Computed values

| crystal | space group | system | method | remark | result | measured |
|---|---|---|---|---|---|---|
| Hf<sub>4</sub>N<sub>3</sub> | R-3m | - | phonons alone in PBEsol, at 300 K | - | electron λ<sub>mfp</sub>(300 K) 4.5 nm | - |
| TlPb2Ta3O10 | P4/mmm | - | HSE06 hybrid DFT | - | V/N 14.9 Å³ per atom | - |
| Ta<sub>2</sub>CAs | P6<sub>3</sub>/mmc | - | r2SCAN meta-GGA | - | lowest principal value of ρ<sub>e</sub>-ph at 300 K from the r2SCAN functional 14.37 uOhm cm; ρ<sub>max</sub>/ρ<sub>min</sub> over crystal directions in r2SCAN 1.28; ρ<sub>ph</sub>(77 K) from Ziman's formula with r2SCAN 2.40 uOhm cm; temperature coefficient of the phonon-limited resistivity at 300 K in r2SCAN 0.392 % per K; electron transport lifetime τ<sub>tr</sub> at 300 K (Drude model, r2SCAN) 9.8 fs; Drude plasma frequency calculated with r2SCAN 5.45 eV | - |
| HgInTeCl3 | P21/m | - | HSE06 hybrid DFT | - | computed band gap 3.15 eV | - |
| ZnFe6O7 | C2 | - | r2SCAN+U | - | theoretical density 5.96 g/cc; E<sub>compound</sub> − E<sub>competing</sub> phases 31 meV atom⁻¹ | - |
| Ag<sub>2</sub>Te<sub>3</sub>Se | P-3m1 | - | r2SCAN+rVV10 | - | magnetic moment 0.00 Bohr magnetons per atom | - |
| cubic mercuric fluoride | - | - | r2SCAN+D4 | - | enthalpy of formation -1.64 eV per atom | formation enthalpy = -422.6 kJ/mol (fluorite (C1), 298.15 K) |
| Li2BeZnSb2 | P-4m2 | - | HSE06, on the structure from r2SCAN+rVV10, of the electrons alone, at long wavelengths | - | Δn (HSE06) 0.010; refractive index n (HSE06) 3.509 | - |
| Sr6Pb2TeBr14 | Cm | - | HSE06+D3 | - | magnetic moment 0.00 Bohr magnetons per atom | - |
| cesium hexafluorobismuthate (CsBiF<sub>6</sub>) | R-3 | - | r2SCAN meta-GGA | - | magnetic moment 0.00 Bohr magnetons per atom | - |
| PbTa<sub>2</sub>Te<sub>4</sub> | R-3m | - | r2SCAN+rVV10, from the Fermi surface | - | mean intraband plasma frequency 3.17 eV | - |
| Pr<sub>2</sub>Ru<sub>3</sub>Rh<sub>3</sub>B<sub>4</sub> | P6/mmm | - | r2SCAN+rVV10 | 4f levels left out | computed band gap 0.00 eV | - |
| CsSnVO<sub>4</sub> | P3m1 | gap: G0W0 | the Bethe-Salpeter equation (on r2SCAN's bands) | - | S<sub>1</sub> exciton binding energy (BSE) 1.242 eV; splitting between the lowest singlet and the lowest bright exciton 70 meV; energy difference ΔE between the first non-dark singlet state and the lowest singlet state 22 meV; total oscillator strength f<sub>tot</sub> of the first bright exciton 2.34 per nm³; oscillator strength of the first bright exciton along its strongest polarization direction 3.5 per nm³; singlet–triplet energy gap ΔE<sub>ST</sub> 410.7 meV | - |
| ScTi<sub>3</sub>N<sub>4</sub> | I4/mmm | - | r2SCAN meta-GGA | - | enthalpy of formation -1.98 eV per atom | - |
| PbIn2S4 | Pnma | - | r2SCAN meta-GGA | - | theoretical density 5.93 g/cc; E<sub>compound</sub> − E<sub>competing</sub> phases -4 meV atom⁻¹; cohesive energy of the solid 3.52 eV per atom | PbIn2S4 (monoclinic): density = 5.23 g/cm³ (calculated from X-ray cell) |
| Ba<sub>2</sub>HfZrO<sub>6</sub> | P4/mmm | - | r2SCAN, of the electrons alone, at long wavelengths | - | refractive index n 2.100; birefringence Δn 0.001 | - |
| CdZnSe2 | R3m | - | an optimally tuned hybrid (PBE-based, with a spin-orbit correction) | - | computed E<sub>g</sub>^dir − E<sub>g</sub> (optimally tuned hybrid) 0.00 eV | - |
| germylrubidium (RbGeH<sub>3</sub>) | R3m | - | HSE06 hybrid DFT | - | computed band gap 3.65 eV | - |
| LiGeI<sub>3</sub> | Imm2 | - | r2SCAN+rVV10 | - | V/N 32.1 Å³ per atom | - |
| TaNbTe<sub>4</sub> | P2/m | - | r2SCAN+rVV10 | - | enthalpy of formation -0.45 eV per atom | - |
| LuHgSeI | Cmcm | - | r2SCAN+D4 | - | V/N 34.7 Å³ per atom | - |
| BaTaNbO<sub>6</sub> | P-3 | - | PBEsol, Reuss's bound at 300 K | - | PBEsol Reuss bulk modulus K<sub>R</sub> at 300 K 79.4 GPa | - |
| Li<sub>11</sub>Cu<sub>7</sub>Sb<sub>2</sub> | P-3m1 | - | r2SCAN meta-GGA | - | flat-surface solar absorptance 48 %; −ε<sub>1</sub>/ε<sub>2</sub> at 555 nm 0.19; R at 555 nm 47 %; daylight transmittance at a film thickness of 10 nm 34 %; ΔR between polarizations at 555 nm 21 points; second-highest principal plasma energy divided by the highest 1 | - |
| NaScSn | P4/nmm | - | r2SCAN meta-GGA | - | theoretical density 3.38 g/cc; E<sub>compound</sub> − E<sub>competing</sub> phases 130 meV atom⁻¹; cohesive energy of the solid 3.17 eV per atom | - |